First-principles data

Fe$_2$Pt [Cmmm] | HISS (remark: doubtful: it relaxed to a cell whose proportions differ from the given one's by over 8%) | mean density of states in a window of roughly ±0.2 eV centred on E$_F$: 0.339 states/eV per atom | spin polarisation in the vicinity of the Fermi level: -47.53 % | maximum site-projected spin moment: 3.478 Bohr magnetons
NiAuTe [P4/nmm] | GGA-PBEsol | mean density of states in a window of roughly ±0.2 eV centred on E$_F$: 0.490 states/eV per atom | G$_{Hill}$: 22.47 GPa | aggregate Young's modulus Y (VRH): 63.23 GPa | C$_{11}$: 139.4 GPa | C$_{12}$: 92.78 GPa | C$_{13}$: 93.81 GPa